DFT results

HfNbTi2Si4 (Pmmm) by SCAN → density of states within about 0.2 eV of the Fermi energy 0.497 states/eV per atom
orthorhombic B₂NP (Pmm2, #25), under 1 GPa by DFT (LDA) → theoretical Eg 0.21 eV